PBE+D3(BJ) run on Sb2SSeTe, sheet, two layers, parallel, Te over Sb (remark: doubtful) finished: IP = 5.81 eV
LDA run on TaSSe, freestanding sheet finished: electronic DOS in a window of about ±0.2 eV centered on the Fermi energy = 0.809 states/eV per atom
PBE run on orthorhombic Pd2SiGe (#26), 3/3 superlattice finished: electronic DOS in a window of about ±0.4 eV centered on the Fermi energy = 0.259 states/eV per atom
PBE+D3(BJ) run on InTe (indium monotelluride), freestanding sheet finished: electron affinity (EA) = 3.83 eV
TPSS run on tetragonal VS2 (vanadium disulfide) (#122) finished: calculated bandgap energy = 0.00 eV
r²SCAN run on orthorhombic Sc2ZrAs2SeS (#25), 2/2 superlattice finished: electronic DOS in a window of about ±0.4 eV centered on the Fermi energy = 0.328 states/eV per atom
PBE run on monoclinic AgCuNiSn (#6) finished: volume = 16.1 A^3/atom
PBE run on WSSe, freestanding sheet (remark: doubtful) finished: electron affinity (EA) = 3.12 eV
optB86b-vdW run on orthorhombic HfTiSi2 (#65) finished: volume = 16.0 A^3/atom
MACE-MPA-0 (machine-learned potential) run on trigonal InSn (#156), 4/4 superlattice finished: volume = 27.5 A^3/atom
PBEsol run on tetragonal VNbO4 (#119) finished: net magnetic moment μ = 0.30 μB/atom
revTPSS run on tetragonal Pb2GeSn (#115) finished: electronic DOS in a window of about ±0.4 eV centered on the Fermi energy = 0.220 states/eV per atom
HSE06@PBE run on trigonal AlBN2 (#156) finished: calculated bandgap energy = 5.55 eV
PBE run on monoclinic InGaPAs (#6), 1/1 superlattice finished: In–neighbour distance averaged over the 4 closest atoms = 2.603 Å, Ga–neighbour distance averaged over the 4 closest atoms = 2.467 Å
MACE-MPA-0 (machine-learned potential) run on tetragonal Fe4CoCuNi2 (#123), 1/1 superlattice finished: C44 = 103.2 GPa
PBE+D3(BJ) run on InSe (indium monoselenide), freestanding sheet finished: IP = 6.00 eV
SevenNet-0 (machine-learned potential) run on trigonal MnCo2Ni (#156) finished: C44 = 77.31 GPa, frequency of the highest optical mode at Γ in the computed cell = 306.9 1/cm, Poisson's ratio νH in the Hill approximation = 0.347, longitudinal sound velocity vl (polycrystalline) = 6.238 km s⁻¹, isotropic aggregate VS = 3.017 km s⁻¹, θD from elastic constants = 459.8 K
r²SCAN run on Ca3Pb (Pm-3m) (remark: doubtful) finished: electronic DOS in a window of about ±0.4 eV centered on the Fermi energy = 0.240 states/eV per atom
GW (G₀W₀@PBE) run on trigonal TiSnS4 (#156) finished: calculated bandgap energy = 1.25 eV
PBE run on orthorhombic HfGeSi2O8 (#44), 1/1 superlattice (remark: doubtful: it includes the strain energy of another functional's geometry) finished: E_f = -2.47 eV/atom
revPBE run on trigonal TaWC2 (#156) finished: electronic DOS in a window of about ±0.4 eV centered on the Fermi energy = 0.596 states/eV per atom
r²SCAN run on chalcopyrite zinc germanium phosphide (#122) finished: calculated bandgap energy = 1.43 eV; vs measured: band gap 2.2 eV (chalcopyrite, 298 K)
vdW-DF-cx run on monoclinic Ni4SiGe3 (#6) finished: volume = 13.2 A^3/atom
r2SCAN+rVV10 run on monoclinic Ir2Cu3Ni3 (#10), 1/1 superlattice (remark: doubtful: it includes the strain energy of another functional's geometry) finished: E_f = 0.13 eV/atom
PBE run on orthorhombic Ta2Mo (#69) finished: E_f = -0.07 eV/atom
PBEsol run on cubic Mn3InC (#221) finished: calculated bandgap energy = 0.00 eV
PBE run on HfScN2 (P4/mmm), 3 + 3 superlattice finished: θD from elastic constants = 631.8 K
r²SCAN run on tetragonal AgAuCu2Sn2 (#123), 2/2 superlattice finished: mass per unit volume = 10.20 g/cm^3, ⟨dNN⟩ = 2.706 Å, a = 4.124 Å, c-axis lattice parameter = 12.81 Å, Ag–neighbour distance averaged over the 9 closest atoms = 2.790 Å, Au–neighbour distance averaged over the 9 closest atoms = 2.801 Å
PBE run on ZnHfO3 (R-3c) finished: volume = 11.9 A^3/atom
PBEsol run on HfSSe, sheet, two layers, turned 180°, S over S (remark: doubtful) finished: IP = 5.69 eV
r²SCAN run on InScSTe2, sheet, two layers, turned 180°, S over a deeper Te (remark: doubtful) finished: electron affinity (EA) = 4.72 eV
PBEsol run on triclinic MgZnSi2S6 (#1), 2/2 superlattice (remark: doubtful) finished: average electron effective mass = 0.53 mₑ